DFT results

Within r2SCAN meta-GGA, La2Rh2Ge in C2/c, monoclinic is found to have a phonon-limited resistivity at 300 K along the best direction of 153.31 μΩ cm. Ir5Ge7 in I4mm, tetragonal was studied in r2SCAN meta-GGA, where its formation energy equals -0.27 eV per atom. Within Boltzmann equation in the hybrid HSE06, with U's mass set to 48, Cr2UO6 in P-31m, trigonal (temperature: 300, mass of: U, mass: 48.0) is found to have a mean width of the phonons, as a share of their frequency, at 300 K by the Boltzmann equation in HSE06, with one element's mass changed of 0.60 %, a share of the lattice thermal conductivity that is tunnelling between modes at 300 K by the Boltzmann equation in HSE06, with one element's mass changed of 1.00 %, a share of the heat-carrying phonons' scattering that is by four-phonon collisions at 300 K by the Boltzmann equation in HSE06, with one element's mass changed of 3.0 % and a free path beyond which half of the heat is carried at 300 K by the Boltzmann equation in HSE06, with one element's mass changed of 50.6 nm. Within r2SCAN+rVV10, Al2SiTe in I-42d, tetragonal is found to have a magnetic moment of 0.00 μB per atom.